First-principles data

Compound & Symmetry & System & Functional & Remark & Equilibrium E$_a$ for Os-vacancy-assisted diffusion from the ground-state site, Os-rich [eV] & Equilibrium activation energy for diffusion by the Al vacancy mechanism, relative to its most stable site (Os-rich limit) [eV] & Equilibrium activation energy for diffusion by the Os vacancy mechanism, relative to its most stable site (Al-rich limit) [eV] & Equilibrium E$_a$ for Al-vacancy-assisted diffusion from the ground-state site, Al-rich [eV] \\
\hline
OsAl & Pm-3m & dissolved Be, rich limits set by the pure elements or spontaneous vacancies, ignoring other compounds & RPBE on r2SCAN geometries & the same calculation in r2SCAN missed its lab check; this route is in doubt & 4.02 & 5.37 & 2.92 & 7.17 \\